- Ta$_{2}$VW$_{3}$ in P4/mmm, No. 123: r²SCAN near-Fermi-level density of states (DOS, window half-width ≈ 0.4 eV) 0.773 states/eV per atom
- karelianite (V$_{2}$O$_{3}$), N$_{\mathrm{O}}$, site fraction 1/24: r²SCAN near-Fermi-level density of states (DOS, window half-width ≈ 0.4 eV) 0.461 states/eV per atom, degree of spin polarisation around E$_{F}$ 98.59 %, total magnetic moment per cell 31 Bohr magnetons, highest spin moment of any atom 1.650 Bohr magnetons
- B11 TiAu, Rh$_{\mathrm{Au}}$, site fraction 1/16: TM near-Fermi-level density of states (DOS, window half-width ≈ 0.4 eV) 0.639 states/eV per atom
- MnPd$_{14}$Ga in P4/mmm, No. 123, H$_{\mathrm{i}}^{×}$, 32-atom supercell: r2SCAN+rVV10 near-Fermi-level density of states (DOS, window half-width ≈ 0.4 eV) 0.992 states/eV per atom, degree of spin polarisation around E$_{F}$ -10.90 %, total magnetic moment per cell 13.38 Bohr magnetons, highest spin moment of any atom 4.259 Bohr magnetons
- Sc$_{5}$Hf$_{3}$N$_{8}$ in R$\bar{3}$m, No. 166, P$_{\mathrm{N}}$ (next to 3 Hf and 3 Sc), site fraction 1/16: HSE06 near-Fermi-level density of states (DOS, window half-width ≈ 0.4 eV) 0.165 states/eV per atom
- LaPdGeP in P4/nmm: optB88-vdW near-Fermi-level density of states (DOS, window half-width ≈ 0.4 eV) 0.490 states/eV per atom
- HfTiSi in P31m, No. 157: HSE06 near-Fermi-level density of states (DOS, window half-width ≈ 0.4 eV) 0.403 states/eV per atom
- TiTa$_{2}$Si$_{2}$ in P4/mbm, No. 127, Sb$_{\mathrm{Si}}$, site fraction 1/12: WC near-Fermi-level density of states (DOS, window half-width ≈ 0.4 eV) 0.452 states/eV per atom
- MnRuNiAl in F-43m, neutral Ni vacancy, 32-atom cell: PBEsol near-Fermi-level density of states (DOS, window half-width ≈ 0.4 eV) 0.798 states/eV per atom, degree of spin polarisation around E$_{F}$ 50.71 %, total magnetic moment per cell 27.82 Bohr magnetons, highest spin moment of any atom 3.010 Bohr magnetons
- ScPd$_{12}$Sn$_{3}$ in P4/mmm, No. 123, V$_{\mathrm{Sn}}^{×}$ (site 1 of 2), 32-atom supercell: r2SCAN-L near-Fermi-level density of states (DOS, window half-width ≈ 0.4 eV) 0.644 states/eV per atom
- HfZrBi in Pnma, No. 62: HSE06 near-Fermi-level density of states (DOS, window half-width ≈ 0.4 eV) 0.556 states/eV per atom
- Nb$_{3}$Au$_{2}$ in I4/mmm, No. 139: vdW-DF-cx near-Fermi-level density of states (DOS, window half-width ≈ 0.4 eV) 0.667 states/eV per atom
- Ni$_{2}$AuIn$_{2}$ in P4/mbm, No. 127, Hg$_{\mathrm{In}}$, site fraction 1/12: PBEsol near-Fermi-level density of states (DOS, window half-width ≈ 0.4 eV) 0.538 states/eV per atom
- Sr$_{2}$Ca$_{6}$IrPd in Fm$\bar{3}$m, No. 225: PBEsol near-Fermi-level density of states (DOS, window half-width ≈ 0.4 eV) 0.717 states/eV per atom
- UB2 in P6/mmm, neutral C interstitial, 36-atom cell: r²SCAN near-Fermi-level density of states (DOS, window half-width ≈ 0.4 eV) 0.922 states/eV per atom
- Ta$_{2}$CS$_{2}$, Nb$_{\mathrm{Ta}}$ in a sheet, site fraction 1/14: PBEsol near-Fermi-level density of states (DOS, window half-width ≈ 0.4 eV) 0.265 states/eV per atom
- Sc$_{2}$SiS in Cmcm, No. 63, V$_{\mathrm{Sc}}^{×}$ (7-fold site), 32-atom supercell: PBEsol near-Fermi-level density of states (DOS, window half-width ≈ 0.4 eV) 0.472 states/eV per atom
- NbRh in P4/mmm, No. 123: EV93 near-Fermi-level density of states (DOS, window half-width ≈ 0.4 eV) 0.888 states/eV per atom
- WFeCo$_{2}$ in P4/mmm, No. 123, Ti$_{\mathrm{W}}$, site fraction 1/8: r²SCAN near-Fermi-level density of states (DOS, window half-width ≈ 0.4 eV) 0.815 states/eV per atom
- MoPt3 in P4/mmm, Re substituting for Mo, 1 in 9: optB88-vdW near-Fermi-level density of states (DOS, window half-width ≈ 0.4 eV) 0.818 states/eV per atom
- BaGa$_{4}$Al$_{3}$ in P4/mmm, No. 123, Sn$_{\mathrm{Al}}$ (8-fold site), site fraction 1/12: r²SCAN near-Fermi-level density of states (DOS, window half-width ≈ 0.4 eV) 0.266 states/eV per atom
- BaScIrO6 in P312: LDA near-Fermi-level density of states (DOS, window half-width ≈ 0.4 eV) 0.675 states/eV per atom, degree of spin polarisation around E$_{F}$ 14.20 %, highest spin moment of any atom 0.594 Bohr magnetons
- SrPt2In2 in P21/m, La substituting for Sr, 12.5% La: PBEsol near-Fermi-level density of states (DOS, window half-width ≈ 0.4 eV) 0.491 states/eV per atom
- Y$_{4}$InS$_{2}$ in P2$_{1}$/m, No. 11: vdW-DF-cx near-Fermi-level density of states (DOS, window half-width ≈ 0.4 eV) 0.639 states/eV per atom
- rhombohedral BaBiO$_{3}$ in R$\bar{3}$, No. 148: r²SCAN near-Fermi-level density of states (DOS, window half-width ≈ 0.4 eV) 0.039 states/eV per atom
- Sn$_{2}$Pt$_{2}$S$_{3}$Se$_{5}$ in P3m1, No. 156, Ga$_{\mathrm{Pt}}$ (next to 6 Se), site fraction 1/6: r2SCAN+rVV10 near-Fermi-level density of states (DOS, window half-width ≈ 0.4 eV) 0.194 states/eV per atom
- NbMo2ReS8 in Pmm2, neutral Nb-on-Mo antisite defect (NbMo) (site 1 of 2), supercell of 24 atoms: r2SCAN+D3(BJ) near-Fermi-level density of states (DOS, window half-width ≈ 0.4 eV) 0.297 states/eV per atom
- Ti$_{2}$CrCoPt$_{2}$Al$_{2}$ in P$\bar{4}$m2, No. 115, Co$_{\mathrm{Pt}}^{×}$ (site 1 of 2), 32-atom supercell: r²SCAN (remark: doubtful) near-Fermi-level density of states (DOS, window half-width ≈ 0.4 eV) 0.408 states/eV per atom, degree of spin polarisation around E$_{F}$ 90.22 %, total magnetic moment per cell 3 Bohr magnetons, highest spin moment of any atom 1.607 Bohr magnetons
- TaTi$_{3}$Si$_{2}$Ge$_{2}$ in Pmm2, No. 25, Nb$_{\mathrm{Ta}}$, site fraction 1/4: r²SCAN near-Fermi-level density of states (DOS, window half-width ≈ 0.4 eV) 0.517 states/eV per atom
- YScAgCu in P4mm, No. 99: HSE06 near-Fermi-level density of states (DOS, window half-width ≈ 0.4 eV) 0.584 states/eV per atom
- MgCu$_{3}$Zn$_{9}$ in P$\bar{1}$, No. 2, V$_{\mathrm{Zn}}^{×}$ (14-fold site), 26-atom supercell: vdW-DF-C09 near-Fermi-level density of states (DOS, window half-width ≈ 0.4 eV) 0.217 states/eV per atom
- HfTi$_{2}$NbN$_{4}$ in P4mm, No. 99, V$_{\mathrm{Ti}}^{×}$ (site 1 of 2), 32-atom supercell: PBEsol near-Fermi-level density of states (DOS, window half-width ≈ 0.4 eV) 0.386 states/eV per atom